Calculated properties

amorphous phase of InGaZnO4 (3 K/ps quench), O vacancy (charge +1; the missing O was bonded to 2 In and 1 Zn; nearest metals Zn at 1.9 Å, In at 2.0 Å, In at 2.0 Å, Ga at 3.3 Å and Zn at 3.6 Å) by r2SCAN (remark: not checked against measurements; a learned potential made the glass; this form is never the stable one in HSE06) -> standard deviation of the whole ESR pattern from In, Ga and H hyperfine splittings 198.7 mT, standard deviation of the whole ESR pattern from In, Ga and H hyperfine splittings (without the nucleus that adds most) 135.4 mT, participation ratio of the spin (as a share of a cell of about 170 atoms) 0.081
amorphous GaZnO_x (Ga/Zn = 5/1), interstitial H (charge 0; as H on metal; nearest metals Ga at 2.0 Å, Ga at 2.4 Å, Ga at 2.9 Å, Ga at 3.0 Å and Ga at 3.0 Å) by LAK on r2SCAN geometries (remark: not checked against measurements; a learned potential made the glass; this form is never the stable one in HSE06) -> standard deviation of the whole ESR pattern from In, Ga and H hyperfine splittings 21.0 mT, standard deviation of the whole ESR pattern from In, Ga and H hyperfine splittings (without the nucleus that adds most) 3.8 mT, participation ratio of the spin (as a share of a cell of about 170 atoms) 0.023
amorphous InGaO_x (In/Ga = 1/1), O vacancy (charge +1; the missing O was bonded to 3 Ga; nearest metals Ga at 1.8 Å, Ga at 2.0 Å, Ga at 2.5 Å, In at 3.4 Å and Ga at 3.9 Å) by r2SCAN (remark: not checked against measurements; a learned potential made the glass; it may ionize in a larger cell; this form is never the stable one in HSE06) -> standard deviation of the whole ESR pattern from In, Ga and H hyperfine splittings 125.1 mT, standard deviation of the whole ESR pattern from In, Ga and H hyperfine splittings (without the nucleus that adds most) 39.6 mT, participation ratio of the spin (as a share of a cell of about 180 atoms) 0.031
amorphous InGaZnO_x (In/Ga/Zn molar ratio 1/3/2), O vacancy holding one H (charge 0; as H on metal; the missing O was bonded to 2 Ga and 1 Zn; nearest metals Zn at 1.4 Å, Ga at 1.9 Å, Ga at 2.3 Å, Zn at 3.1 Å and Zn at 3.7 Å) by LAK on r2SCAN geometries (remark: not checked against measurements; a learned potential made the glass; this form is never the stable one in HSE06) -> standard deviation of the whole ESR pattern from In, Ga and H hyperfine splittings 55.9 mT, standard deviation of the whole ESR pattern from In, Ga and H hyperfine splittings (without the nucleus that adds most) 3.9 mT, participation ratio of the spin (as a share of a cell of about 170 atoms) 0.045
amorphous InZnO_x (In/Zn = 1/2), O vacancy (charge +1; the missing O was bonded to 2 In and 2 Zn; nearest metals In at 1.7 Å, Zn at 2.2 Å, Zn at 2.5 Å, In at 2.6 Å and Zn at 2.9 Å) by r2SCAN (remark: not checked against measurements; a learned potential made the glass; it may ionize in a larger cell; this form is never the stable one in HSE06) -> standard deviation of the whole ESR pattern from In, Ga and H hyperfine splittings 271.8 mT, standard deviation of the whole ESR pattern from In, Ga and H hyperfine splittings (without the nucleus that adds most) 8.7 mT, participation ratio of the spin (as a share of a cell of about 160 atoms) 0.057
amorphous In-Ga-Zn oxide (In:Ga:Zn = 1:3:6), O vacancy (charge +1; the missing O was bonded to 1 In, 1 Ga and 1 Zn; nearest metals In at 2.1 Å, Ga at 2.2 Å, Zn at 2.4 Å, Zn at 3.2 Å and Ga at 3.2 Å) by LAK on r2SCAN geometries (remark: not checked against measurements; a learned potential made the glass; it may ionize in a larger cell; this form is never the stable one in HSE06) -> standard deviation of the whole ESR pattern from In, Ga and H hyperfine splittings 478.8 mT, standard deviation of the whole ESR pattern from In, Ga and H hyperfine splittings (without the nucleus that adds most) 26.9 mT, participation ratio of the spin (as a share of a cell of about 150 atoms) 0.042
amorphous Ga2O3, O vacancy (charge +1; the missing O was bonded to 3 Ga; nearest metals Ga at 1.6 Å, Ga at 2.8 Å, Ga at 2.9 Å, Ga at 3.2 Å and Ga at 3.3 Å) by LAK on r2SCAN geometries (remark: not checked against measurements; a learned potential made the glass; this form is never the stable one in HSE06) -> standard deviation of the whole ESR pattern from In, Ga and H hyperfine splittings 218.8 mT, standard deviation of the whole ESR pattern from In, Ga and H hyperfine splittings (without the nucleus that adds most) 6.3 mT, participation ratio of the spin (as a share of a cell of about 180 atoms) 0.019
amorphous GaZnO_x (Ga/Zn = 1/5), interstitial H (charge 0; as H on metal; nearest metals Zn at 1.7 Å, Zn at 1.8 Å, Zn at 3.0 Å, Zn at 3.1 Å and Zn at 3.3 Å) by r2SCAN (remark: not checked against measurements; a learned potential made the glass; this form is never the stable one in HSE06) -> standard deviation of the whole ESR pattern from In, Ga and H hyperfine splittings 8.7 mT, standard deviation of the whole ESR pattern from In, Ga and H hyperfine splittings (without the nucleus that adds most) 0.9 mT, participation ratio of the spin (as a share of a cell of about 150 atoms) 0.076
amorphous InGaZnO_x (In/Ga/Zn molar ratio 4/2/3), O vacancy (charge +1; the missing O was bonded to 1 In, 1 Ga and 1 Zn; nearest metals In at 1.5 Å, Zn at 2.1 Å, Zn at 2.8 Å, Ga at 3.2 Å and Ga at 3.4 Å) by LAK on r2SCAN geometries (remark: not checked against measurements; a learned potential made the glass; this form is never the stable one in HSE06) -> standard deviation of the whole ESR pattern from In, Ga and H hyperfine splittings 578.9 mT, standard deviation of the whole ESR pattern from In, Ga and H hyperfine splittings (without the nucleus that adds most) 15.3 mT, participation ratio of the spin (as a share of a cell of about 170 atoms) 0.037
amorphous InGaZnO_x (In/Ga/Zn molar ratio 2/1/3), O vacancy (charge +1; the missing O was bonded to 2 In and 2 Zn; nearest metals In at 1.8 Å, Zn at 1.8 Å, Zn at 2.4 Å, In at 2.4 Å and Zn at 3.7 Å) by r2SCAN (remark: not checked against measurements; a learned potential made the glass; it may ionize in a larger cell; this form is never the stable one in HSE06) -> standard deviation of the whole ESR pattern from In, Ga and H hyperfine splittings 330.6 mT, standard deviation of the whole ESR pattern from In, Ga and H hyperfine splittings (without the nucleus that adds most) 20.8 mT, participation ratio of the spin (as a share of a cell of about 160 atoms) 0.052
amorphous In-Ga-Zn oxide (In:Ga:Zn = 1:2:1), interstitial H (charge 0; as H on metal; nearest metals Zn at 1.8 Å, Ga at 2.5 Å, Ga at 2.9 Å, Ga at 3.0 Å and Ga at 3.1 Å) by HSE06 on r2SCAN geometries (remark: not checked against measurements; a learned potential made the glass; this form is never the stable one in HSE06) -> standard deviation of the whole ESR pattern from In, Ga and H hyperfine splittings 21.2 mT, standard deviation of the whole ESR pattern from In, Ga and H hyperfine splittings (without the nucleus that adds most) 3.2 mT, participation ratio of the spin (as a share of a cell of about 170 atoms) 0.024
amorphous In-Zn oxide (In:Zn = 1:3), O vacancy (charge +1; the missing O was bonded to 1 In and 3 Zn; nearest metals Zn at 2.0 Å, Zn at 2.2 Å, In at 2.4 Å, Zn at 2.8 Å and Zn at 3.4 Å) by LAK on r2SCAN geometries (remark: not checked against measurements; a learned potential made the glass; it may ionize in a larger cell; this form is never the stable one in HSE06) -> standard deviation of the whole ESR pattern from In, Ga and H hyperfine splittings 12.9 mT, standard deviation of the whole ESR pattern from In, Ga and H hyperfine splittings (without the nucleus that adds most) 11.0 mT, participation ratio of the spin (as a share of a cell of about 150 atoms) 0.076
amorphous Ga-Zn oxide (Ga:Zn = 1:2), O vacancy (charge +1; the missing O was bonded to 1 Ga and 3 Zn; nearest metals Zn at 1.6 Å, Zn at 1.9 Å, Zn at 2.2 Å, Ga at 3.2 Å and Zn at 3.2 Å) by HSE06 on r2SCAN geometries (remark: not checked against measurements; a learned potential made the glass; this form is never the stable one in HSE06) -> standard deviation of the whole ESR pattern from In, Ga and H hyperfine splittings 2.8 mT, standard deviation of the whole ESR pattern from In, Ga and H hyperfine splittings (without the nucleus that adds most) 0.9 mT, participation ratio of the spin (as a share of a cell of about 160 atoms) 0.055
amorphous In-Ga-Zn oxide (In:Ga:Zn = 1:1:2), O vacancy holding one H (charge 0; as H on metal; the missing O was bonded to 2 In and 2 Zn; nearest metals In at 1.9 Å, Zn at 2.0 Å, Zn at 2.2 Å, In at 2.7 Å and Zn at 3.5 Å) by r2SCAN (remark: not checked against measurements; a learned potential made the glass; this form is never the stable one in HSE06) -> standard deviation of the whole ESR pattern from In, Ga and H hyperfine splittings 600.1 mT, standard deviation of the whole ESR pattern from In, Ga and H hyperfine splittings (without the nucleus that adds most) 26.0 mT, participation ratio of the spin (as a share of a cell of about 160 atoms) 0.029
amorphous Ga-Zn oxide (Ga:Zn = 2:1), O vacancy (charge +1; the missing O was bonded to 3 Ga; nearest metals Ga at 1.6 Å, Ga at 1.9 Å, Ga at 2.2 Å, Zn at 3.4 Å and Ga at 3.5 Å) by HSE06 on r2SCAN geometries (remark: not checked against measurements; a learned potential made the glass; this form is never the stable one in HSE06) -> standard deviation of the whole ESR pattern from In, Ga and H hyperfine splittings 53.1 mT, standard deviation of the whole ESR pattern from In, Ga and H hyperfine splittings (without the nucleus that adds most) 9.7 mT, participation ratio of the spin (as a share of a cell of about 170 atoms) 0.044
amorphous InGaO_x (In/Ga = 1/2), O vacancy holding one H (charge 0; as H on metal; the missing O was bonded to 2 Ga; nearest metals Ga at 1.6 Å, Ga at 1.9 Å, Ga at 2.6 Å, In at 3.2 Å and Ga at 3.5 Å) by LAK on r2SCAN geometries (remark: not checked against measurements; a learned potential made the glass; it may ionize in a larger cell; this form is never the stable one in HSE06) -> standard deviation of the whole ESR pattern from In, Ga and H hyperfine splittings 157.7 mT, standard deviation of the whole ESR pattern from In, Ga and H hyperfine splittings (without the nucleus that adds most) 13.1 mT, participation ratio of the spin (as a share of a cell of about 180 atoms) 0.021
amorphous InZnO_x (In/Zn = 1/5), interstitial H (charge 0; as H on metal; nearest metals Zn at 1.7 Å, Zn at 1.7 Å, Zn at 2.4 Å, Zn at 2.7 Å and Zn at 2.8 Å) by LAK on r2SCAN geometries (remark: not checked against measurements; a learned potential made the glass; this form is never the stable one in HSE06) -> standard deviation of the whole ESR pattern from In, Ga and H hyperfine splittings 9.4 mT, standard deviation of the whole ESR pattern from In, Ga and H hyperfine splittings (without the nucleus that adds most) 1.3 mT, participation ratio of the spin (as a share of a cell of about 150 atoms) 0.075
amorphous InGaZnO_x (In/Ga/Zn molar ratio 2/1/2), O vacancy (charge +1; the missing O was bonded to 2 In, 1 Ga and 1 Zn; nearest metals Ga at 1.8 Å, Zn at 1.9 Å, In at 2.7 Å, In at 2.8 Å and Zn at 3.3 Å) by r2SCAN (remark: not checked against measurements; a learned potential made the glass; this form is never the stable one in HSE06) -> standard deviation of the whole ESR pattern from In, Ga and H hyperfine splittings 38.8 mT, standard deviation of the whole ESR pattern from In, Ga and H hyperfine splittings (without the nucleus that adds most) 12.2 mT, participation ratio of the spin (as a share of a cell of about 160 atoms) 0.059
amorphous GaZnO_x (Ga/Zn = 1/1), O vacancy holding one H (charge 0; as H on metal; the missing O was bonded to 2 Ga and 1 Zn; nearest metals Ga at 1.8 Å, Ga at 2.0 Å, Zn at 2.4 Å, Ga at 3.6 Å and Ga at 3.7 Å) by HSE06 on r2SCAN geometries (remark: not checked against measurements; a learned potential made the glass; this form is never the stable one in HSE06) -> standard deviation of the whole ESR pattern from In, Ga and H hyperfine splittings 16.4 mT, standard deviation of the whole ESR pattern from In, Ga and H hyperfine splittings (without the nucleus that adds most) 6.8 mT, participation ratio of the spin (as a share of a cell of about 160 atoms) 0.035
amorphous In-Zn oxide (In:Zn = 2:1), interstitial H (charge 0; with a neutral H atom or a hole on O) by HSE06 on r2SCAN geometries (remark: not checked against measurements; a learned potential made the glass; such forms are almost never the stable ones; most sites ionize in HSE06) -> standard deviation of the whole ESR pattern from In, Ga and H hyperfine splittings (mean over 4 sites) 23.5 mT, standard deviation of the whole ESR pattern from In, Ga and H hyperfine splittings (lowest of 4 sites) 18.5 mT, standard deviation of the whole ESR pattern from In, Ga and H hyperfine splittings (highest of 4 sites) 33.5 mT, scatter (1σ) of the standard deviation of the whole ESR pattern from In, Ga and H hyperfine splittings (over 4 sites) 6.9 mT
amorphous InGaZnO_x (In/Ga/Zn molar ratio 1/4/1), O vacancy (charge +1; the missing O was bonded to 2 Ga and 1 Zn; nearest metals Zn at 1.8 Å, Ga at 1.8 Å, Ga at 2.3 Å, Zn at 3.5 Å and In at 3.6 Å) by r2SCAN (remark: not checked against measurements; a learned potential made the glass; this form is never the stable one in HSE06) -> standard deviation of the whole ESR pattern from In, Ga and H hyperfine splittings 71.2 mT, standard deviation of the whole ESR pattern from In, Ga and H hyperfine splittings (without the nucleus that adds most) 7.3 mT, participation ratio of the spin (as a share of a cell of about 170 atoms) 0.035
amorphous In-Ga-Zn oxide (In:Ga:Zn = 3:2:1), O vacancy (charge +1; the missing O was bonded to 3 In; nearest metals In at 2.1 Å, In at 2.2 Å, In at 2.3 Å, Ga at 3.0 Å and Ga at 3.4 Å) by HSE06 on r2SCAN geometries (remark: not checked against measurements; a learned potential made the glass; it may ionize in a larger cell; this form is never the stable one in HSE06) -> standard deviation of the whole ESR pattern from In, Ga and H hyperfine splittings 275.8 mT, standard deviation of the whole ESR pattern from In, Ga and H hyperfine splittings (without the nucleus that adds most) 40.0 mT, participation ratio of the spin (as a share of a cell of about 170 atoms) 0.048
amorphous InGaZnO_x (In/Ga/Zn molar ratio 5/1/6), interstitial H (charge 0; as H on metal; nearest metals Zn at 1.7 Å, In at 2.3 Å, In at 2.5 Å, In at 3.1 Å and Zn at 3.2 Å) by r2SCAN (remark: not checked against measurements; a learned potential made the glass; the structure isn't a minimum in HSE06; this form is never the stable one in HSE06) -> standard deviation of the whole ESR pattern from In, Ga and H hyperfine splittings 23.8 mT, standard deviation of the whole ESR pattern from In, Ga and H hyperfine splittings (without the nucleus that adds most) 16.2 mT, participation ratio of the spin (as a share of a cell of about 160 atoms) 0.057
amorphous InGaO_x (In/Ga = 3/1), O vacancy (charge +1; the missing O was bonded to 3 In; nearest metals In at 2.1 Å, In at 2.3 Å, In at 2.4 Å, In at 2.8 Å and Ga at 3.7 Å) by HSE06 on r2SCAN geometries (remark: not checked against measurements; a learned potential made the glass; it may ionize in a larger cell; this form is never the stable one in HSE06) -> standard deviation of the whole ESR pattern from In, Ga and H hyperfine splittings 160.7 mT, standard deviation of the whole ESR pattern from In, Ga and H hyperfine splittings (without the nucleus that adds most) 85.5 mT, participation ratio of the spin (as a share of a cell of about 180 atoms) 0.076